Simulation summary

α-cristobalite SiO2(101) with 4.9 single silanols per nm², etch step (*O)3Ti(OH) + HF(g) + H2O(g) → (*O)3TiF + H2O(g) + H2O(g) (HF replacing OH, with H2O as the proton's relay; Ti in place of the reacting Si atom), 1.63 nm² cell | HSE06-D3(BJ)//r2SCAN+rVV10 with a ωB97M-V cluster correction (remark: not checked against measurements; a lower adsorbed state, with the proton already passed, may exist) | co-adsorption energy of both molecules before reaction (negative if bound): -1.37 eV